Calculated properties

Q: What does DFT (r2SCAN) give for V3Co3Ga2 [R3m]?
A: The Fermi-level DOS projected onto V 3d orbitals (per eV per V atom) is 0.59, the Fermi-level DOS projected onto Co 3d orbitals (per eV per Co atom) is 0.26, the Fermi-level DOS projected onto Ga 4s orbitals (per eV per Ga atom) is 0.009 and the Fermi-level DOS projected onto Ga 4p orbitals (per eV per Ga atom) is 0.069.

Q: What does DFT (r2SCAN) give for ordered InSn0.5Si0.5P2 [Fmm2]?
A: The Fermi-level DOS projected onto In 5s orbitals (per eV per In atom) is 0.035, the Fermi-level DOS projected onto In 5p orbitals (per eV per In atom) is 0.020, the Fermi-level DOS projected onto Sn 5s orbitals (per eV per Sn atom) is 0.064, the Fermi-level DOS projected onto Sn 5p orbitals (per eV per Sn atom) is 0.059, the Fermi-level DOS projected onto Si 3p orbitals (per eV per Si atom) is 0.019 and the Fermi-level DOS projected onto P 3p orbitals (per eV per P atom) is 0.043.

Task: estimate the DFT (r2SCAN) result for Hf3Mn8Ga [P3m1].
Answer: Fermi-level DOS projected onto Hf 5d orbitals (per eV per Hf atom) 0.60, Fermi-level DOS projected onto Mn 3d orbitals (per eV per Mn atom) 0.53, Fermi-level DOS projected onto Ga 4s orbitals (per eV per Ga atom) 0.021 and Fermi-level DOS projected onto Ga 4p orbitals (per eV per Ga atom) 0.20

Task: estimate the DFT (r2SCAN) result for Nb2Ru5Ge [Pbam].
Answer: Fermi-level DOS projected onto Nb 4d orbitals (per eV per Nb atom) 0.28, Fermi-level DOS projected onto Ru 4d orbitals (per eV per Ru atom) 0.79, Fermi-level DOS projected onto Ge 4s orbitals (per eV per Ge atom) 0.036 and Fermi-level DOS projected onto Ge 4p orbitals (per eV per Ge atom) 0.16

Task: estimate the DFT (r2SCAN) result for BaPdSn2 [Cmcm].
Answer: Fermi-level DOS projected onto Ba 5d orbitals (per eV per Ba atom) 0.48, Fermi-level DOS projected onto Pd 4d orbitals (per eV per Pd atom) 0.29, Fermi-level DOS projected onto Sn 5s orbitals (per eV per Sn atom) 0.061 and Fermi-level DOS projected onto Sn 5p orbitals (per eV per Sn atom) 0.52

Task: estimate the DFT (r2SCAN) result for CoPdSn4 [P4/mmm].
Answer: Fermi-level DOS projected onto Co 3d orbitals (per eV per Co atom) 0.74, Fermi-level DOS projected onto Pd 4d orbitals (per eV per Pd atom) 0.15, Fermi-level DOS projected onto Sn 5s orbitals (per eV per Sn atom) 0.083 and Fermi-level DOS projected onto Sn 5p orbitals (per eV per Sn atom) 0.24

Q: What does DFT (r2SCAN) give for Zr5Zn4 [P63/mcm]?
A: The Fermi-level DOS projected onto Zr 4d orbitals (per eV per Zr atom) is 1.01 and the Fermi-level DOS projected onto Zn 3d orbitals (per eV per Zn atom) is 0.019.

Task: estimate the DFT (r2SCAN) result for Y4Pd15In [P4/mmm].
Answer: Fermi-level DOS projected onto Y 4d orbitals (per eV per Y atom) 0.35, Fermi-level DOS projected onto Pd 4d orbitals (per eV per Pd atom) 0.36, Fermi-level DOS projected onto In 5s orbitals (per eV per In atom) 0.15 and Fermi-level DOS projected onto In 5p orbitals (per eV per In atom) 0.16

Task: estimate the r²SCAN+rVV10 result for La2Pd2Bi [P4/mbm].
Answer: Fermi-level DOS projected onto La 5d orbitals (per eV per La atom) 0.92, Fermi-level DOS projected onto La 4f orbitals (per eV per La atom) 0.10, Fermi-level DOS projected onto Pd 4d orbitals (per eV per Pd atom) 0.19, Fermi-level DOS projected onto Bi 6s orbitals (per eV per Bi atom) 0.020 and Fermi-level DOS projected onto Bi 6p orbitals (per eV per Bi atom) 0.49

Task: estimate the DFT (r2SCAN) result for YScGe2 [Pmc21].
Answer: Fermi-level DOS projected onto Y 4d orbitals (per eV per Y atom) 0.56, Fermi-level DOS projected onto Sc 3d orbitals (per eV per Sc atom) 0.73, Fermi-level DOS projected onto Ge 4s orbitals (per eV per Ge atom) 0.011 and Fermi-level DOS projected onto Ge 4p orbitals (per eV per Ge atom) 0.16

Q: What does r²SCAN+U give for Li2CoCr2O6 [C2/m]?
A: The Fermi-level DOS projected onto Co 3d orbitals (per eV per Co atom) is 0.17, the Fermi-level DOS projected onto Cr 3d orbitals (per eV per Cr atom) is 0.64 and the Fermi-level DOS projected onto O 2p orbitals (per eV per O atom) is 0.14.

Task: estimate the r²SCAN+rVV10 result for SrSbSe2F [P4/nmm].
Answer: Fermi-level DOS projected onto Sr 4d orbitals (per eV per Sr atom) 0.00, Fermi-level DOS projected onto Sb 5s orbitals (per eV per Sb atom) 0.002, Fermi-level DOS projected onto Sb 5p orbitals (per eV per Sb atom) 0.013, Fermi-level DOS projected onto Se 4p orbitals (per eV per Se atom) 0.004 and Fermi-level DOS projected onto F 2p orbitals (per eV per F atom) 0.00

Q: What does DFT (r2SCAN) give for Zr10GaSb6 [P-31m]?
A: The Fermi-level DOS projected onto Zr 4d orbitals (per eV per Zr atom) is 0.72, the Fermi-level DOS projected onto Ga 4s orbitals (per eV per Ga atom) is 0.008, the Fermi-level DOS projected onto Ga 4p orbitals (per eV per Ga atom) is 0.076, the Fermi-level DOS projected onto Sb 5s orbitals (per eV per Sb atom) is 0.008 and the Fermi-level DOS projected onto Sb 5p orbitals (per eV per Sb atom) is 0.076.

Q: What does DFT (r2SCAN) give for Mn2Fe3Zn [P4/mmm]?
A: The Fermi-level DOS projected onto Mn 3d orbitals (per eV per Mn atom) is 0.31, the Fermi-level DOS projected onto Fe 3d orbitals (per eV per Fe atom) is 0.50 and the Fermi-level DOS projected onto Zn 3d orbitals (per eV per Zn atom) is 0.008.

Task: estimate the DFT (r2SCAN) result for Pd14CuTe [Amm2].
Answer: Fermi-level DOS projected onto Pd 4d orbitals (per eV per Pd atom) 1.19, Fermi-level DOS projected onto Cu 3d orbitals (per eV per Cu atom) 0.18, Fermi-level DOS projected onto Te 5s orbitals (per eV per Te atom) 0.090 and Fermi-level DOS projected onto Te 5p orbitals (per eV per Te atom) 0.47

Task: estimate the DFT (r2SCAN) result for Y2Ir5Zn5 [Pmmm].
Answer: Fermi-level DOS projected onto Y 4d orbitals (per eV per Y atom) 0.60, Fermi-level DOS projected onto Ir 5d orbitals (per eV per Ir atom) 0.69 and Fermi-level DOS projected onto Zn 3d orbitals (per eV per Zn atom) 0.024

Task: estimate the DFT (r2SCAN) result for TiNi2P2 [P-3m1].
Answer: Fermi-level DOS projected onto Ti 3d orbitals (per eV per Ti atom) 0.82, Fermi-level DOS projected onto Ni 3d orbitals (per eV per Ni atom) 0.58 and Fermi-level DOS projected onto P 3p orbitals (per eV per P atom) 0.29

Q: What does DFT (r2SCAN) give for Ca3Pd4Sn7 [C2/m]?
A: The Fermi-level DOS projected onto Ca 3d orbitals (per eV per Ca atom) is 0.30, the Fermi-level DOS projected onto Pd 4d orbitals (per eV per Pd atom) is 0.20, the Fermi-level DOS projected onto Sn 5s orbitals (per eV per Sn atom) is 0.088 and the Fermi-level DOS projected onto Sn 5p orbitals (per eV per Sn atom) is 0.42.

Q: What does DFT (r2SCAN) give for SrMnCoP2 [I-4m2]?
A: The Fermi-level DOS projected onto Sr 4d orbitals (per eV per Sr atom) is 0.24, the Fermi-level DOS projected onto Mn 3d orbitals (per eV per Mn atom) is 0.36, the Fermi-level DOS projected onto Co 3d orbitals (per eV per Co atom) is 0.55 and the Fermi-level DOS projected onto P 3p orbitals (per eV per P atom) is 0.16.

Task: estimate the DFT (r2SCAN) result for Cu2HfIn [P63/mmc].
Answer: Fermi-level DOS projected onto Cu 3d orbitals (per eV per Cu atom) 0.078, Fermi-level DOS projected onto Hf 5d orbitals (per eV per Hf atom) 0.69, Fermi-level DOS projected onto In 5s orbitals (per eV per In atom) 0.013 and Fermi-level DOS projected onto In 5p orbitals (per eV per In atom) 0.28

Task: estimate the DFT (r2SCAN) result for TiMnCo2Pt2Al2 [P-4m2].
Answer: Fermi-level DOS projected onto Ti 3d orbitals (per eV per Ti atom) 0.61, Fermi-level DOS projected onto Mn 3d orbitals (per eV per Mn atom) 0.16, Fermi-level DOS projected onto Co 3d orbitals (per eV per Co atom) 0.14, Fermi-level DOS projected onto Pt 5d orbitals (per eV per Pt atom) 0.13 and Fermi-level DOS projected onto Al 3p orbitals (per eV per Al atom) 0.22

Task: estimate the DFT (r2SCAN) result for MgTiAl2 [P4/mmm].
Answer: Fermi-level DOS projected onto Ti 3d orbitals (per eV per Ti atom) 0.68 and Fermi-level DOS projected onto Al 3p orbitals (per eV per Al atom) 0.10

Task: estimate the DFT (r2SCAN) result for Zr2CoIr [Amm2].
Answer: Fermi-level DOS projected onto Zr 4d orbitals (per eV per Zr atom) 0.69, Fermi-level DOS projected onto Co 3d orbitals (per eV per Co atom) 0.51 and Fermi-level DOS projected onto Ir 5d orbitals (per eV per Ir atom) 0.34

Q: What does DFT (r2SCAN) give for ZrTi2ZnC [P4/mmm]?
A: The Fermi-level DOS projected onto Zr 4d orbitals (per eV per Zr atom) is 0.51, the Fermi-level DOS projected onto Ti 3d orbitals (per eV per Ti atom) is 0.76, the Fermi-level DOS projected onto Zn 3d orbitals (per eV per Zn atom) is 0.017 and the Fermi-level DOS projected onto C 2p orbitals (per eV per C atom) is 0.033.

Q: What does DFT (r2SCAN) give for SrCuAl [C2/m]?
A: The Fermi-level DOS projected onto Sr 4d orbitals (per eV per Sr atom) is 0.53, the Fermi-level DOS projected onto Cu 3d orbitals (per eV per Cu atom) is 0.093 and the Fermi-level DOS projected onto Al 3p orbitals (per eV per Al atom) is 0.62.

Q: What does r²SCAN+rVV10 give for ordered Sn2SbTe0.5Se0.5 [Fmm2]?
A: The Fermi-level DOS projected onto Sn 5s orbitals (per eV per Sn atom) is 0.16, the Fermi-level DOS projected onto Sn 5p orbitals (per eV per Sn atom) is 0.27, the Fermi-level DOS projected onto Sb 5s orbitals (per eV per Sb atom) is 0.044, the Fermi-level DOS projected onto Sb 5p orbitals (per eV per Sb atom) is 0.57, the Fermi-level DOS projected onto Te 5s orbitals (per eV per Te atom) is 0.029 and the Fermi-level DOS projected onto Te 5p orbitals (per eV per Te atom) is 0.27.

Q: What does DFT (r2SCAN) give for VPd6Zn5 [Cmmm]?
A: The Fermi-level DOS projected onto V 3d orbitals (per eV per V atom) is 1.18, the Fermi-level DOS projected onto Pd 4d orbitals (per eV per Pd atom) is 0.13 and the Fermi-level DOS projected onto Zn 3d orbitals (per eV per Zn atom) is 0.007.

Q: What does DFT (r2SCAN) give for Ag6CdF12 [R-3]?
A: The Fermi-level DOS projected onto Ag 4d orbitals (per eV per Ag atom) is 0.78, the Fermi-level DOS projected onto Cd 4d orbitals (per eV per Cd atom) is 0.023 and the Fermi-level DOS projected onto F 2p orbitals (per eV per F atom) is 0.19.

Task: estimate the DFT (r2SCAN) result for Sc3Mg3CuGe2 [P-62m].
Answer: Fermi-level DOS projected onto Sc 3d orbitals (per eV per Sc atom) 0.61, Fermi-level DOS projected onto Cu 3d orbitals (per eV per Cu atom) 0.034, Fermi-level DOS projected onto Ge 4s orbitals (per eV per Ge atom) 0.002 and Fermi-level DOS projected onto Ge 4p orbitals (per eV per Ge atom) 0.080

Q: What does DFT (r2SCAN) give for Ca2Co5C4 [Fmmm]?
A: The Fermi-level DOS projected onto Ca 3d orbitals (per eV per Ca atom) is 0.20, the Fermi-level DOS projected onto Co 3d orbitals (per eV per Co atom) is 0.57 and the Fermi-level DOS projected onto C 2p orbitals (per eV per C atom) is 0.22.

Q: What does DFT (r2SCAN) give for Mg3Au2In [Pmc21]?
A: The Fermi-level DOS projected onto Au 5d orbitals (per eV per Au atom) is 0.045, the Fermi-level DOS projected onto In 5s orbitals (per eV per In atom) is 0.12 and the Fermi-level DOS projected onto In 5p orbitals (per eV per In atom) is 0.43.

Q: What does DFT (r2SCAN) give for Sr3Pd7Au2 [R-3m]?
A: The Fermi-level DOS projected onto Sr 4d orbitals (per eV per Sr atom) is 0.15, the Fermi-level DOS projected onto Pd 4d orbitals (per eV per Pd atom) is 0.46 and the Fermi-level DOS projected onto Au 5d orbitals (per eV per Au atom) is 0.071.